First-principles data

a-InGaZnO4 (cooling rate 3 K/ps), O atom (neighbours Ga at 1.94 Å (which has 5 O), Zn at 2.01 Å (4 O), In at 2.06 Å (4 O); 2.79 Å from the defect) at an O vacancy (charge 0; the missing O was bonded to 1 Ga and 2 Zn; nearest metals Ga at 1.4 Å, Zn at 1.8 Å, Zn at 1.9 Å, Ga at 2.9 Å and Ga at 3.0 Å), 1 eV broadening, energy scale calibrated to ZnO's measured peak / r²SCAN with half a core hole (remark: such values missed their lab check; a learned potential made the glass) / photon energy at which the O K-edge absorption cross section first reaches 0.25 Mb 530.79 eV / normalized first moment of the O K-edge XAS spectrum over 528–548 eV 538.74 eV / O K-edge XAS peak position (1st of 2 peaks) 534.8 eV / O K-edge photoabsorption peak location (no. 2 of 2) 539.9 eV